Compound & Symmetry & Functional & Semi-local DFT ionization potential (IP) [eV] & Semilocal EA [eV] \\
\hline
CuAlSiTe4 (110) surface & I-4, tetragonal & r2SCAN+rVV10 & 5.46 & 4.35 \\